Cl on O's site in amorphous InGaZnO4, at an O site originally bonded to Ga at 1.90 Å, Zn at 2.13 Å, In at 2.18 Å, In at 2.25 Å | DD-PBE0 (remark: a learned potential made the glass; not checked against measurements; one site in one model; the ion has left its site, so it's more like an interstitial near a neutral vacancy; includes a lasting rearrangement of the glass) | transition level (+/-) below E$_{c}$: -0.23 eV